First-principles data

Crystal  Symmetry  System  Theory  Remark  Result
NbTi$_{2}$SiC$_{4}$(11-20) surface  P3m1, no. 156  slab thickness = 4.9 Å  DFT-r2SCAN  -  average distance from each atom to its closest neighbor 1.927 angstrom; slab thickness between the outermost nuclei 3.349 angstrom; smallest interatomic separation 1.807 angstrom
Zr3RuAl3Ge2  P31m  Si substituting for Ge, 1 in 6  DFT-r2SCAN  -  mean density of states in a window of roughly ±0.4 eV centred on E$_{F}$ 0.502 states/eV per atom
BaNiGe  -  film, in (001) orientation,, thickness t ≈ 8 Å (ordered-cell indices)  HISS  -  workfunction 4.10 eV
La2NiAl4Ge2  I4/mmm  (100) surface, 4.2 Å film  DFT (LDA)  -  mean density of states in a window of roughly ±0.2 eV centred on E$_{F}$ 0.567 states/eV per atom
2H-NbTe$_{2}$  -  neutral tellurium interstitial, supercell of 24 atoms, under tellurium-rich conditions  r²SCAN+D3(BJ)  -  energy of formation 2.01 eV
CsLiTeCl6  P312  -  BLYP+D3(BJ)  -  ΔH$_{f}$ -1.52 eV/atom
Cd$_{3}$ZnTe$_{2}$Se$_{2}$  C2, no. 5  -  DFT-PBEsol  -  average distance from Te to its 4 nearest neighbors 2.748 angstrom; average distance from Se to its 4 nearest neighbors 2.595 angstrom
Pt2Pd3Zn2  -  (100) film, about 13 Å thick (on the ordered crystal's own axes)  DFT-PBEsol  -  workfunction 4.87 eV
BaCaGa2Si2  P63/mmc  neutral Ca vacancy, 36-atom cell, from the pure elements  DFT (LDA)  doubtful: it includes the strain energy of another functional's geometry  energy of formation 2.86 eV
FeCoSi  P-62m, no. 189  neutral antisite iron on the cobalt sublattice, 27-atom supercell, referenced to the pure elements  AM05  doubtful: it includes the strain energy of another functional's geometry  energy of formation 0.17 eV
YbNiSb  F-43m  Al substituting for Ni, 1 in 8  DFT-PBEsol  -  spin polarisation near the Fermi level -22.62 %; largest local magnetic moment (spin contribution) 0.268 Bohr magnetons
Sr$_{2}$VInAl$_{2}$S$_{8}$  P-42m, no. 111  -  TASK  -  largest local magnetic moment (spin contribution) 2.092 Bohr magnetons